Calculated properties

BeCdGe2As4 (Pc)
functional: r2SCAN
atomic volume: 22.4 Å3/atom